amorphous InGaZnO4, Ga atom (bonded to 4 O; 3.22 Å from the defect) at interstitial H (charge -1; as a hydroxyl; nearest metals Ga at 2.4 Å, Ga at 2.5 Å, Zn at 2.8 Å, Ga at 2.9 Å and Ga at 3.1 Å) by DFT (r2SCAN) (remark: such values missed their lab check; a learned potential made the glass; metals trap two of the electrons, and in HSE06 such forms are almost never as stable as charge +1) -> quadrupole coupling C_Q of ⁷¹Ga 10.5 MHz, field-gradient asymmetry η 0.65